DFT results

ordered PbSe₀.₁₂₅S₀.₁₂₅Te₀.₇₅ in #2 / DFT (r2SCAN) / theoretical density 7.958 g/cc / mean NN distance 3.143 Å / unit-cell edge length a 7.863 Å / b lattice parameter 9.070 Å / lattice constant c 9.070 Å / average nearest-neighbor distance around S (CN = 6) 3.065 Å